First-principles data

According to transition-state theory on r²SCAN+rVV10, the reaction O-H* + WCl5 → O-WCl4* + HCl at a full inhibitor layer of bis(dimethylamino)dimethylsilane (bound by SiMe2(NMe2)2 + H* → SiC4H12N* + C2H7N; 1.8 per nm²) on amorphous Al2O3 with 7.2 OH/nm² (1.11 nm² cell, gas at 10 Pa) (remark: not checked against measurements; from a constrained structure, not a true saddle; one patch of a glass that a learned potential made; the slab has a lower form; the top may be a constrained point on the way into the layer; with estimated vibrations) has a log10 of the site-normalized net reaction rate in s⁻¹ at 250 °C, with competing channels neglected of 1.2, a log10 of the site-normalized net reaction rate in s⁻¹ at 400 °C, with competing channels neglected of 0.7 and a log10 of the site-normalized net reaction rate in s⁻¹ at 550 °C, with competing channels neglected of 0.5.